Relaxed structures from a DFT study of Mg substituting for Ti at the (131) twin boundary in C54 TiSi2

They can include metastable forms and reference structures, such as a clean host or a free molecule. Learned potentials proposed many of the starting structures, and made any amorphous part.

A periodic cell (MgSi96Ti47), relaxed in r2SCAN with the first 24 atoms held:
144
Lattice="6.2638 7.4844 0 -3.5063 7.4844 0 0 0 27.4326" pbc="T T T"
Ti 1.402 2.964 0.413
Si 0.336 5.353 0.404
Si -0.906 8.06 0.448
Si 3.979 8.061 0.448
Ti 2.78 10.448 0.413
Si 1.715 12.837 0.404
Si 0.205 0.773 0.925
Si 1.583 8.257 0.925
Ti -2.142 5.871 0.962
Ti 2.743 5.87 0.962
Si -1.057 3.393 1.124
Si 0.322 10.877 1.124
Si 1.327 4.375 25.55
Ti 0.109 6.912 25.626
Ti 4.994 6.912 25.626
Si 2.706 11.86 25.55
Si -0.995 9.371 25.68
Si 3.89 9.371 25.68
Si -2.344 6.435 25.895
Si 2.541 6.435 25.895
Si 0.037 1.687 26.008
Si 1.417 9.171 26.008
Ti -1.098 4.062 26.09
Ti 0.281 11.545 26.09
Ti 0.25 6.974 2.623
Ti 5.134 6.97 2.617
Si 1.451 4.502 2.73
Si -0.923 9.432 2.665
Si 3.961 9.428 2.66
Si 2.829 11.983 2.724
Ti 0.148 2.377 3.228
Si -0.997 4.832 3.222
Si 3.887 4.831 3.225
Ti 1.528 9.859 3.228
Si -2.199 7.369 3.287
Si 2.688 7.368 3.291
Si 2.805 13.476 4.947
Ti 2.604 3.521 4.988
Si 1.427 6 4.962
Si 0.274 8.524 5.008
Si 5.16 8.52 4.998
Ti 3.983 11 4.978
Ti -1.017 6.386 5.521
Ti 3.87 6.385 5.528
Si -2.171 8.858 5.492
Si 2.713 8.853 5.494
Si 0.162 3.906 5.556
Si 1.542 11.389 5.555
Si -1.112 2.499 7.191
Ti -3.439 7.506 7.229
Si 0.271 9.996 7.209
Si -2.278 5.038 7.275
Si 2.61 5.055 7.293
Ti 1.441 7.526 7.264
Ti 1.33 2.913 7.831
Si 0.159 5.396 7.785
Ti 2.71 10.383 7.808
Si 1.542 12.873 7.785
Si -1.011 7.921 7.867
Si 3.89 7.904 7.852
Si -2.278 6.462 9.417
Si -0.011 1.553 9.462
Ti -1.115 4.033 9.503
Si 2.612 6.529 9.528
Ti 0.274 11.54 9.523
Si 1.435 9.045 9.551
Si -0.97 9.408 10.028
Si 1.332 4.436 10.115
Ti 0.164 6.905 10.15
Si 3.851 9.398 10.061
Si 2.717 11.903 10.113
Ti 5.051 6.899 10.176
Si 0.031 3.158 11.803
Mg -2.257 7.995 11.784
Si 1.426 10.603 11.805
Ti 2.65 8.062 11.878
Si -1.104 5.556 11.972
Si 3.742 5.584 11.974
Si 0.235 8.564 12.235
Si 1.345 5.802 12.319
Si 5.086 8.559 12.252
Si 2.687 13.217 12.326
Ti 2.466 3.404 12.395
Ti 3.855 10.896 12.38
Si 0.999 2.104 14.12
Ti -0.033 4.521 14.137
Si 2.384 9.576 14.103
Ti 1.33 11.98 14.138
Si -1.212 6.88 14.207
Si 3.626 6.904 14.172
Si 2.527 14.184 14.645
Si 1.178 6.673 14.708
Ti -0.011 9.089 14.731
Ti 4.862 9.083 14.726
Si 2.415 4.079 14.864
Si 3.791 11.535 14.852
Ti -2.392 7.989 16.338
Si -1.209 5.531 16.374
Si 3.664 5.528 16.401
Ti 2.494 7.991 16.368
Si -0.08 2.983 16.452
Si 1.297 10.461 16.466
Ti 2.601 12.596 16.947
Ti 1.221 5.101 16.987
Si 0.058 7.587 17.038
Si 4.944 7.594 17.028
Si -1.143 10.13 16.959
Si 3.748 10.131 16.962
Si -0.049 1.49 18.69
Ti -1.225 3.966 18.714
Si -2.402 6.449 18.727
Si 2.482 6.449 18.745
Si 1.329 8.976 18.696
Ti 0.147 11.448 18.718
Si 0.045 6.111 19.243
Si 4.934 6.109 19.231
Si 1.213 3.578 19.304
Ti -1.112 8.585 19.268
Ti 3.775 8.586 19.266
Si 2.595 11.07 19.293
Si 2.495 4.986 20.94
Si 3.876 12.471 20.937
Ti 1.318 7.457 20.994
Ti 6.203 7.456 20.986
Si 0.156 9.93 21.022
Si 5.041 9.93 21.021
Si 1.226 2.101 21.525
Si 2.604 9.587 21.522
Ti 0.056 4.586 21.558
Si -1.122 7.064 21.59
Si 3.764 7.065 21.589
Ti 1.436 12.072 21.556
Ti 3.878 10.943 23.246
Ti 2.5 3.456 23.251
Si 1.348 5.944 23.282
Si 0.152 8.46 23.253
Si 5.037 8.461 23.251
Si 2.726 13.429 23.28
Si 0.053 3.07 23.841
Si -1.084 5.588 23.777
Si 3.801 5.586 23.777
Si 1.434 10.555 23.839
Ti -2.284 8.084 23.87
Ti 2.602 8.084 23.87

A periodic cell (MgSi96Ti47), relaxed in r2SCAN with the first 24 atoms held:
144
Lattice="6.2638 7.4844 0 -3.5063 7.4844 0 0 0 27.4326" pbc="T T T"
Ti 1.402 2.964 0.413
Si 0.336 5.353 0.404
Si -0.906 8.06 0.448
Si 3.979 8.061 0.448
Ti 2.78 10.448 0.413
Si 1.715 12.837 0.404
Si 0.205 0.773 0.925
Si 1.583 8.257 0.925
Ti -2.142 5.871 0.962
Ti 2.743 5.87 0.962
Si -1.057 3.393 1.124
Si 0.322 10.877 1.124
Si 1.327 4.375 25.55
Ti 0.109 6.912 25.626
Ti 4.994 6.912 25.626
Si 2.706 11.86 25.55
Si -0.995 9.371 25.68
Si 3.89 9.371 25.68
Si -2.344 6.435 25.895
Si 2.541 6.435 25.895
Si 0.037 1.687 26.008
Si 1.417 9.171 26.008
Ti -1.098 4.062 26.09
Ti 0.281 11.545 26.09
Ti 0.248 6.967 2.62
Ti 5.132 6.966 2.618
Si 1.45 4.495 2.728
Si -0.926 9.425 2.662
Si 3.959 9.424 2.661
Si 2.828 11.978 2.724
Ti 0.146 2.368 3.226
Si -1.001 4.825 3.224
Si 3.885 4.825 3.227
Ti 1.525 9.852 3.227
Si -2.201 7.359 3.288
Si 2.685 7.36 3.29
Ti 2.599 3.506 4.981
Si 1.421 5.982 4.958
Si 0.268 8.508 5.001
Si 5.152 8.508 4.999
Ti 3.976 10.988 4.976
Si 2.798 13.463 4.953
Ti -1.025 6.371 5.522
Ti 3.862 6.372 5.529
Si -2.178 8.843 5.491
Si 2.705 8.843 5.5
Si 0.155 3.889 5.553
Si 1.535 11.373 5.561
Si -1.121 2.485 7.198
Ti -3.449 7.495 7.24
Si 0.261 9.969 7.203
Si -2.288 5.022 7.277
Si 2.6 5.025 7.284
Ti 1.436 7.5 7.256
Ti 1.323 2.885 7.808
Si 0.152 5.366 7.774
Si -1.012 7.889 7.842
Ti 2.698 10.366 7.824
Si 1.533 12.854 7.792
Si 3.88 7.889 7.85
Si 0.037 1.522 9.524
Ti -1.121 4.012 9.503
Si -2.29 6.483 9.492
Si 2.612 6.495 9.51
Ti 0.261 11.493 9.517
Si 1.424 9.01 9.562
Si -1.026 9.368 10.035
Si 3.86 9.367 10.049
Si 1.327 4.397 10.084
Ti 0.154 6.862 10.112
Si 2.703 11.878 10.119
Ti 5.045 6.879 10.154
Si 0.051 3.097 11.772
Ti -2.231 8.014 11.814
Si 1.423 10.529 11.841
Si -1.136 5.557 11.907
Si 3.757 5.574 11.947
Ti 2.665 8.026 11.869
Si 1.338 5.78 12.248
Si 0.206 8.455 12.199
Si 5.123 8.529 12.229
Si 2.719 13.264 12.302
Ti 2.482 3.383 12.381
Ti 3.858 10.884 12.368
Si 0.954 2.085 14.026
Ti -0.041 4.527 14.103
Si -1.262 6.909 14.088
Si 3.643 6.91 14.149
Si 2.45 9.589 14.107
Ti 1.336 11.991 14.123
Si 1.197 6.716 14.59
Ti 4.871 9.1 14.727
Si 2.529 14.179 14.672
Si 2.397 4.211 14.825
Mg -0.042 9.157 14.776
Si 3.807 11.57 14.839
Si -1.196 5.57 16.337
Ti -2.384 8.008 16.348
Si -0.073 3.007 16.436
Si 3.688 5.549 16.422
Ti 2.504 8.016 16.361
Si 1.335 10.518 16.517
Ti 1.228 5.125 16.96
Si 4.952 7.624 17.026
Si -1.162 10.182 17.031
Si 3.763 10.167 16.956
Ti 2.627 12.63 16.957
Si 0.075 7.565 17.106
Si -0.038 1.514 18.694
Ti -1.215 3.989 18.717
Si -2.386 6.471 18.732
Si 2.49 6.469 18.75
Si 1.335 9.01 18.688
Ti 0.161 11.479 18.734
Si 0.052 6.133 19.239
Si 4.945 6.139 19.236
Si 1.221 3.603 19.307
Ti -1.1 8.604 19.271
Ti 3.781 8.611 19.255
Si 2.611 11.095 19.292
Si 2.502 5.003 20.947
Si 3.884 12.485 20.945
Ti 1.327 7.467 21
Ti 6.213 7.47 20.993
Si 0.163 9.941 21.029
Si 5.05 9.942 21.022
Si 1.232 2.114 21.529
Si 2.611 9.599 21.52
Ti 0.062 4.6 21.56
Si -1.114 7.077 21.59
Si 3.772 7.082 21.59
Ti 1.442 12.084 21.552
Ti 3.882 10.949 23.248
Ti 2.503 3.465 23.25
Si 1.349 5.95 23.289
Si 0.154 8.468 23.255
Si 5.041 8.469 23.251
Si 2.73 13.435 23.282
Si 0.057 3.075 23.843
Si -1.083 5.591 23.779
Si 3.803 5.594 23.775
Si 1.436 10.561 23.839
Ti -2.282 8.089 23.871
Ti 2.604 8.089 23.869

A periodic cell (MgSi96Ti47), relaxed in r2SCAN with the first 24 atoms held:
144
Lattice="6.2638 7.4844 0 -3.5063 7.4844 0 0 0 27.4326" pbc="T T T"
Ti 1.402 2.964 0.413
Si 0.336 5.353 0.404
Si -0.906 8.06 0.448
Si 3.979 8.061 0.448
Ti 2.78 10.448 0.413
Si 1.715 12.837 0.404
Si 0.205 0.773 0.925
Si 1.583 8.257 0.925
Ti -2.142 5.871 0.962
Ti 2.743 5.87 0.962
Si -1.057 3.393 1.124
Si 0.322 10.877 1.124
Si 1.327 4.375 25.55
Ti 0.109 6.912 25.626
Ti 4.994 6.912 25.626
Si 2.706 11.86 25.55
Si -0.995 9.371 25.68
Si 3.89 9.371 25.68
Si -2.344 6.435 25.895
Si 2.541 6.435 25.895
Si 0.037 1.687 26.008
Si 1.417 9.171 26.008
Ti -1.098 4.062 26.09
Ti 0.281 11.545 26.09
Ti 0.256 6.971 2.623
Ti 5.14 6.971 2.622
Si 1.457 4.498 2.731
Si -0.919 9.429 2.665
Si 3.966 9.429 2.665
Si 2.834 11.984 2.73
Ti 0.153 2.373 3.226
Si -0.992 4.829 3.22
Si 3.894 4.831 3.226
Ti 1.533 9.858 3.227
Si -2.191 7.363 3.286
Si 2.694 7.365 3.29
Ti 2.616 3.514 4.987
Si 1.439 5.987 4.957
Si 0.286 8.515 5
Si 5.17 8.519 5.006
Ti 3.994 11.003 4.984
Si 2.815 13.476 4.96
Ti -1.006 6.38 5.522
Ti 3.878 6.384 5.535
Si -2.161 8.852 5.495
Si 2.723 8.859 5.496
Si 0.173 3.897 5.555
Si 1.555 11.386 5.559
Si -1.096 2.503 7.206
Ti 1.466 7.508 7.242
Si 0.29 9.979 7.204
Si -2.26 5.041 7.287
Si 2.624 5.032 7.287
Ti -3.427 7.511 7.254
Ti 1.349 2.889 7.807
Si 0.183 5.38 7.777
Si -0.98 7.9 7.84
Ti 2.723 10.388 7.832
Si 1.559 12.87 7.802
Si 3.901 7.912 7.853
Ti -1.075 4.046 9.526
Si -2.254 6.526 9.514
Si 2.642 6.519 9.511
Ti 0.298 11.497 9.522
Si 0.07 1.564 9.557
Si 1.445 9.02 9.554
Si 1.349 4.449 10.041
Si -0.994 9.325 9.976
Ti 0.192 6.877 10.126
Ti 5.074 6.905 10.148
Si 3.888 9.405 10.052
Si 2.747 11.929 10.134
Si 0.049 3.121 11.821
Si 1.529 10.535 11.771
Ti -2.195 8.086 11.907
Ti 2.702 8.057 11.857
Si -1.115 5.622 11.962
Si 3.801 5.649 11.961
Si 0.288 8.399 12.228
Si 5.139 8.548 12.198
Mg 2.546 3.373 12.34
Si 1.346 5.863 12.306
Si 2.749 13.31 12.293
Ti 3.883 10.92 12.386
Si 0.986 2.118 14.147
Ti -0.062 4.528 14.138
Si 2.38 9.605 14.083
Ti 1.338 12.009 14.122
Si -1.252 6.909 14.179
Si 3.608 6.903 14.165
Si 1.14 6.704 14.682
Ti -0.043 9.134 14.662
Ti 4.851 9.097 14.698
Si 2.509 14.197 14.664
Si 3.779 11.569 14.845
Si 2.381 4.082 14.885
Si -1.229 5.533 16.389
Si 3.644 5.548 16.4
Ti -2.414 7.982 16.37
Ti 2.474 7.997 16.357
Si -0.107 2.985 16.46
Si 1.279 10.461 16.465
Si 3.726 10.139 16.949
Ti 1.202 5.111 16.983
Si 0.04 7.606 17.021
Si 4.92 7.605 17.023
Si -1.163 10.135 16.962
Ti 2.577 12.598 16.953
Si -0.067 1.499 18.689
Ti -1.242 3.971 18.71
Si -2.421 6.451 18.735
Si 2.471 6.452 18.741
Si 1.315 8.983 18.689
Ti 0.138 11.455 18.715
Si 0.031 6.121 19.229
Si 4.916 6.118 19.236
Si 1.201 3.586 19.299
Ti -1.128 8.59 19.259
Ti 3.758 8.59 19.264
Si 2.58 11.072 19.294
Si 2.485 4.99 20.937
Si 3.865 12.474 20.938
Ti 1.31 7.462 20.988
Ti 6.193 7.46 20.989
Si 0.144 9.933 21.018
Si 5.031 9.934 21.02
Si 1.214 2.105 21.525
Si 2.594 9.592 21.523
Ti 0.046 4.592 21.554
Si -1.131 7.069 21.587
Si 3.754 7.068 21.59
Ti 1.426 12.075 21.554
Ti 2.494 3.459 23.247
Si 0.147 8.463 23.25
Ti 3.873 10.943 23.248
Si 1.342 5.947 23.279
Si 5.032 8.462 23.25
Si 2.72 13.428 23.281
Si 0.05 3.072 23.841
Si -1.088 5.589 23.776
Si 3.796 5.589 23.776
Si 1.428 10.557 23.84
Ti -2.288 8.085 23.87
Ti 2.596 8.085 23.87

A periodic cell (MgSi96Ti47), relaxed in r2SCAN with the first 24 atoms held:
144
Lattice="6.2638 7.4844 0 -3.5063 7.4844 0 0 0 27.4326" pbc="T T T"
Ti 1.402 2.964 0.413
Si 0.336 5.353 0.404
Si -0.906 8.06 0.448
Si 3.979 8.061 0.448
Ti 2.78 10.448 0.413
Si 1.715 12.837 0.404
Si 0.205 0.773 0.925
Si 1.583 8.257 0.925
Ti -2.142 5.871 0.962
Ti 2.743 5.87 0.962
Si -1.057 3.393 1.124
Si 0.322 10.877 1.124
Si 1.327 4.375 25.55
Ti 0.109 6.912 25.626
Ti 4.994 6.912 25.626
Si 2.706 11.86 25.55
Si -0.995 9.371 25.68
Si 3.89 9.371 25.68
Si -2.344 6.435 25.895
Si 2.541 6.435 25.895
Si 0.037 1.687 26.008
Si 1.417 9.171 26.008
Ti -1.098 4.062 26.09
Ti 0.281 11.545 26.09
Ti 0.266 6.977 2.622
Ti 5.151 6.977 2.621
Si 1.466 4.505 2.73
Si -0.91 9.434 2.665
Si 3.976 9.435 2.665
Si 2.846 11.99 2.73
Ti 0.166 2.382 3.218
Si -0.978 4.839 3.217
Si 3.907 4.839 3.214
Ti 1.544 9.866 3.216
Si -2.18 7.374 3.28
Si 2.705 7.374 3.279
Si 1.459 6.004 4.948
Ti 2.635 3.531 4.975
Si 0.307 8.53 4.992
Si 5.192 8.532 4.997
Ti 4.015 11.017 4.981
Si 2.839 13.493 4.953
Si 0.197 3.92 5.549
Ti -0.982 6.402 5.517
Ti 3.902 6.4 5.512
Si -2.136 8.874 5.487
Si 2.748 8.872 5.48
Si 1.573 11.403 5.543
Si -1.055 2.524 7.196
Ti -3.389 7.535 7.24
Ti 1.494 7.534 7.232
Si 0.321 10.002 7.19
Si -2.227 5.071 7.283
Si 2.657 5.064 7.27
Ti 1.387 2.925 7.802
Si 0.217 5.412 7.774
Si -0.947 7.926 7.832
Si 3.935 7.921 7.826
Ti 2.765 10.408 7.784
Si 1.593 12.897 7.762
Si 0.123 1.576 9.522
Ti -1.054 4.074 9.496
Si 2.671 6.531 9.483
Si -2.207 6.557 9.505
Si 1.498 9.062 9.516
Ti 0.332 11.544 9.478
Si -0.936 9.431 10.038
Si 3.948 9.438 10.007
Si 1.401 4.455 10.097
Si 2.776 11.959 10.085
Ti 0.232 6.937 10.165
Ti 5.111 6.931 10.161
Si 1.506 10.555 11.635
Si 0.1 3.172 11.754
Ti -2.091 8.095 11.815
Ti 2.797 8.053 11.762
Si -1.088 5.607 11.929
Si 3.782 5.59 11.875
Si 5.245 8.608 12.228
Si 1.385 5.831 12.343
Si 0.38 8.569 12.335
Si 2.791 13.355 12.326
Ti 2.526 3.407 12.384
Ti 3.907 10.909 12.362
Si 0.903 2.015 14.031
Si 2.282 9.284 13.983
Ti -0.08 4.493 14.107
Si -1.336 6.897 14.137
Si 3.459 6.998 14.11
Mg 1.261 11.821 14.138
Ti 4.779 9.07 14.74
Si 2.44 14.183 14.656
Si 1.048 6.666 14.757
Ti -0.14 9.067 14.786
Si 2.271 3.973 14.908
Si 3.787 11.497 14.875
Ti -2.464 7.971 16.35
Si -0.147 2.969 16.438
Si -1.265 5.513 16.359
Ti 2.428 7.961 16.395
Si 3.59 5.528 16.455
Si 1.222 10.368 16.588
Si 3.674 10.113 16.943
Ti 2.537 12.563 16.945
Ti 1.169 5.091 16.977
Si 4.88 7.578 17.032
Si -1.21 10.112 17
Si -0.017 7.575 17.064
Si -0.1 1.479 18.696
Ti -1.281 3.947 18.7
Si -2.454 6.422 18.723
Si 1.277 8.953 18.721
Ti 0.098 11.422 18.743
Si 2.438 6.424 18.758
Si 4.888 6.09 19.235
Si 1.159 3.564 19.317
Si -0.001 6.088 19.255
Ti -1.169 8.555 19.29
Ti 3.73 8.566 19.283
Si 2.548 11.051 19.297
Si 2.457 4.972 20.949
Si 3.842 12.458 20.937
Ti 1.284 7.437 21.004
Ti 6.17 7.445 20.983
Si 0.121 9.91 21.033
Si 5.005 9.921 21.021
Si 1.192 2.091 21.538
Si 2.573 9.57 21.538
Ti 0.023 4.575 21.568
Si -1.157 7.049 21.604
Si 3.735 7.05 21.598
Ti 1.402 12.057 21.557
Ti 3.861 10.935 23.25
Ti 2.481 3.45 23.254
Si 1.329 5.933 23.291
Si 0.134 8.451 23.26
Si 5.02 8.452 23.253
Si 2.707 13.421 23.278
Si 0.037 3.064 23.846
Si -1.101 5.583 23.783
Si 3.786 5.582 23.779
Si 1.417 10.551 23.844
Ti -2.301 8.078 23.876
Ti 2.586 8.079 23.873

A periodic cell (MgSi96Ti47), relaxed in r2SCAN with the first 24 atoms held:
144
Lattice="6.2638 7.4844 0 -3.5063 7.4844 0 0 0 27.4326" pbc="T T T"
Ti 1.402 2.964 0.413
Si 0.336 5.353 0.404
Si -0.906 8.06 0.448
Si 3.979 8.061 0.448
Ti 2.78 10.448 0.413
Si 1.715 12.837 0.404
Si 0.205 0.773 0.925
Si 1.583 8.257 0.925
Ti -2.142 5.871 0.962
Ti 2.743 5.87 0.962
Si -1.057 3.393 1.124
Si 0.322 10.877 1.124
Si 1.327 4.375 25.55
Ti 0.109 6.912 25.626
Ti 4.994 6.912 25.626
Si 2.706 11.86 25.55
Si -0.995 9.371 25.68
Si 3.89 9.371 25.68
Si -2.344 6.435 25.895
Si 2.541 6.435 25.895
Si 0.037 1.687 26.008
Si 1.417 9.171 26.008
Ti -1.098 4.062 26.09
Ti 0.281 11.545 26.09
Ti 0.244 6.969 2.619
Ti 5.13 6.969 2.619
Si 1.446 4.497 2.727
Si -0.929 9.428 2.662
Si 3.956 9.428 2.663
Si 2.826 11.982 2.727
Ti 0.143 2.371 3.228
Si -1.004 4.827 3.227
Si 3.882 4.827 3.225
Ti 1.522 9.856 3.228
Si -2.203 7.364 3.29
Si 2.681 7.363 3.289
Ti 2.592 3.511 4.98
Si 1.415 5.987 4.957
Si 0.261 8.515 5.002
Si 5.147 8.516 5.004
Ti 3.971 10.996 4.982
Si 2.794 13.472 4.958
Ti -1.029 6.378 5.528
Ti 3.856 6.377 5.525
Si 2.7 8.848 5.495
Si -2.186 8.85 5.498
Si 0.151 3.897 5.56
Si 1.528 11.381 5.559
Si -1.127 2.493 7.201
Si 0.249 9.976 7.2
Si -2.294 5.033 7.284
Si 2.59 5.032 7.282
Ti -3.456 7.506 7.255
Ti 1.427 7.507 7.253
Ti 1.312 2.891 7.822
Si 0.143 5.376 7.787
Si 3.868 7.897 7.849
Ti 2.691 10.374 7.811
Si 1.522 12.86 7.784
Si -1.016 7.9 7.854
Si 0.024 1.535 9.543
Ti -1.127 4.028 9.519
Si -2.288 6.506 9.515
Si 2.596 6.501 9.511
Si 1.401 9.02 9.537
Ti 0.248 11.506 9.509
Si 3.836 9.384 10.034
Si 1.318 4.41 10.105
Ti 0.151 6.884 10.13
Ti 5.03 6.882 10.13
Si -1.05 9.374 10.052
Si 2.693 11.889 10.094
Si 0.053 3.109 11.831
Si 1.43 10.581 11.808
Si -1.129 5.603 11.946
Si 3.741 5.593 11.927
Ti -2.248 8.048 11.915
Ti 2.643 8.05 11.865
Si 0.213 8.531 12.183
Si 5.077 8.544 12.155
Si 2.699 13.257 12.238
Ti 2.482 3.432 12.342
Si 1.339 5.807 12.277
Ti 3.849 10.91 12.366
Si 1.035 2.153 14.064
Ti -0.031 4.53 14.111
Si -1.224 6.887 14.119
Si 3.635 6.908 14.134
Si 2.408 9.595 14.095
Ti 1.341 11.997 14.109
Si 2.543 14.22 14.517
Si 1.16 6.705 14.654
Ti 0 9.095 14.683
Ti 4.89 9.092 14.684
Si 2.414 4.065 14.831
Si 3.796 11.571 14.824
Si 3.679 5.548 16.348
Ti 2.51 8.009 16.324
Si -0.123 3.054 16.441
Si -1.181 5.476 16.385
Mg -2.389 7.992 16.395
Si 1.319 10.486 16.439
Ti 2.612 12.619 16.943
Ti 1.236 5.112 16.956
Si 0.126 7.588 17.042
Si 4.892 7.595 17.047
Si -1.087 10.189 16.961
Si 3.75 10.15 16.965
Ti -1.208 3.969 18.727
Si 2.502 6.467 18.722
Si 1.355 9.004 18.672
Ti 0.179 11.482 18.706
Si -0.046 1.53 18.768
Si -2.386 6.406 18.811
Si 0.058 6.122 19.219
Si 4.952 6.142 19.228
Si 1.241 3.607 19.294
Ti -1.088 8.592 19.252
Ti 3.796 8.604 19.257
Si 2.61 11.088 19.297
Si 2.508 5.004 20.937
Ti 1.327 7.469 20.975
Ti 6.215 7.454 21.007
Si 0.166 9.94 21.01
Si 5.056 9.934 21.035
Si 3.89 12.473 20.952
Si 1.236 2.103 21.521
Si 2.615 9.595 21.521
Ti 0.073 4.59 21.564
Si -1.106 7.069 21.584
Si 3.772 7.075 21.589
Ti 1.445 12.078 21.555
Ti 2.505 3.464 23.241
Si 0.16 8.465 23.249
Si 1.352 5.954 23.279
Si 5.042 8.459 23.258
Ti 3.884 10.944 23.252
Si 2.73 13.43 23.287
Si 0.061 3.071 23.842
Si -1.078 5.588 23.779
Si 3.806 5.591 23.776
Si 1.437 10.557 23.839
Ti -2.277 8.085 23.867
Ti 2.606 8.088 23.868

A periodic cell (MgSi96Ti47), relaxed in r2SCAN with the first 24 atoms held:
144
Lattice="6.2638 7.4844 0 -3.5063 7.4844 0 0 0 27.4326" pbc="T T T"
Ti 1.402 2.964 0.413
Si 0.336 5.353 0.404
Si -0.906 8.06 0.448
Si 3.979 8.061 0.448
Ti 2.78 10.448 0.413
Si 1.715 12.837 0.404
Si 0.205 0.773 0.925
Si 1.583 8.257 0.925
Ti -2.142 5.871 0.962
Ti 2.743 5.87 0.962
Si -1.057 3.393 1.124
Si 0.322 10.877 1.124
Si 1.327 4.375 25.55
Ti 0.109 6.912 25.626
Ti 4.994 6.912 25.626
Si 2.706 11.86 25.55
Si -0.995 9.371 25.68
Si 3.89 9.371 25.68
Si -2.344 6.435 25.895
Si 2.541 6.435 25.895
Si 0.037 1.687 26.008
Si 1.417 9.171 26.008
Ti -1.098 4.062 26.09
Ti 0.281 11.545 26.09
Ti 0.254 6.975 2.622
Ti 5.139 6.971 2.623
Si 1.454 4.503 2.729
Si -0.923 9.431 2.662
Si 3.966 9.428 2.66
Si 2.833 11.983 2.724
Ti 0.151 2.379 3.231
Si -0.995 4.837 3.221
Si 3.891 4.829 3.22
Ti 1.531 9.857 3.219
Si -2.192 7.368 3.288
Si 2.691 7.366 3.283
Ti 2.607 3.515 4.978
Si 1.431 5.996 4.951
Si 0.28 8.523 5.001
Si 5.163 8.52 5.005
Ti 3.995 11.001 4.971
Si 2.815 13.477 4.955
Ti -1.014 6.393 5.541
Ti 3.876 6.381 5.515
Si -2.167 8.86 5.502
Si 2.722 8.858 5.483
Si 1.551 11.387 5.543
Si 0.169 3.914 5.555
Si -1.091 2.519 7.199
Si 0.281 10 7.196
Si -2.275 5.047 7.297
Si 2.617 5.064 7.281
Ti -3.426 7.512 7.253
Ti 1.457 7.526 7.251
Si 1.548 12.814 7.698
Ti 1.354 2.927 7.82
Si 0.169 5.398 7.801
Si 3.881 7.945 7.783
Ti 2.725 10.381 7.815
Si -0.985 7.931 7.866
Si 0.086 1.585 9.536
Ti -1.118 4.028 9.515
Si -2.216 6.504 9.483
Si 2.54 6.489 9.475
Si 1.425 9.032 9.539
Ti 0.263 11.534 9.512
Si 1.328 4.419 10.141
Mg 5.035 6.848 10.094
Si -1.013 9.406 10.055
Si 3.835 9.432 10.079
Si 2.729 11.836 10.137
Ti 0.162 6.902 10.172
Si 0.036 3.098 11.826
Si 1.426 10.599 11.844
Ti 2.669 8.043 11.895
Ti -2.217 8.062 11.888
Si -1.124 5.584 11.969
Si 3.72 5.586 12.033
Si 0.239 8.536 12.21
Si 1.327 5.789 12.323
Si 5.117 8.536 12.251
Ti 2.461 3.41 12.384
Ti 3.852 10.909 12.401
Si 2.76 13.294 12.4
Si 0.994 2.085 14.113
Ti -0.045 4.506 14.149
Si 2.385 9.571 14.114
Ti 1.341 11.994 14.138
Si -1.276 6.904 14.177
Si 3.626 6.91 14.189
Si 1.135 6.698 14.677
Ti -0.025 9.085 14.71
Ti 4.858 9.088 14.74
Si 2.508 14.166 14.743
Si 2.408 4.06 14.859
Si 3.787 11.546 14.875
Si -1.227 5.532 16.393
Si 3.663 5.522 16.395
Ti -2.399 7.989 16.375
Ti 2.483 7.987 16.365
Si -0.09 2.977 16.469
Si 1.287 10.451 16.472
Ti 1.212 5.105 16.962
Si 0.048 7.593 17.032
Si 4.931 7.59 17.049
Si -1.148 10.133 16.962
Si 3.738 10.129 16.971
Ti 2.589 12.581 16.979
Si -0.058 1.49 18.703
Ti -1.235 3.964 18.723
Si -2.41 6.445 18.745
Si 2.474 6.444 18.741
Si 1.321 8.975 18.697
Ti 0.144 11.448 18.718
Si 0.038 6.11 19.238
Si 4.922 6.108 19.244
Si 1.207 3.581 19.299
Ti -1.119 8.583 19.269
Ti 3.765 8.583 19.273
Si 2.585 11.065 19.303
Si 2.491 4.985 20.939
Si 3.869 12.468 20.943
Ti 1.313 7.454 20.993
Ti 6.198 7.455 20.995
Si 0.15 9.928 21.022
Si 5.035 9.928 21.026
Si 1.22 2.101 21.527
Si 2.598 9.584 21.53
Ti 0.051 4.586 21.558
Si -1.127 7.063 21.592
Si 3.758 7.063 21.595
Ti 1.43 12.069 21.561
Ti 2.497 3.456 23.249
Si 1.344 5.943 23.283
Si 0.15 8.459 23.252
Si 5.034 8.46 23.254
Ti 3.875 10.94 23.251
Si 2.723 13.428 23.283
Si 0.052 3.07 23.841
Si -1.087 5.587 23.777
Si 3.798 5.586 23.779
Si 1.43 10.554 23.842
Ti -2.286 8.083 23.872
Ti 2.598 8.083 23.872
